First-principles data

[r2SCAN+U+rVV10] V₂SrF₁₂ (C2/c): formation energy = -3.11 eV per atom
[r2SCAN+rVV10] NiBi₂O₄ (P2₁/c): formation energy = -1.27 eV per atom
[PBE0] β-HfB₂O₅: formation energy = -2.94 eV per atom
[r2SCAN] antiperovskite Co₃MgC (Pm3̄m): formation energy = 0.05 eV per atom
[r2SCAN] Zr₂₅Te₄₈ (P2/m): formation energy = -1.07 eV per atom
[r2SCAN] LuZnPO₈S (I4̄m2): formation energy = -2.34 eV per atom
[r2SCAN] BaLaPd2 (Pbcm): formation energy = -0.72 eV per atom
[r2SCAN+U] Ti₃Na₂Cl₈ (R3̄m): formation energy = -1.94 eV per atom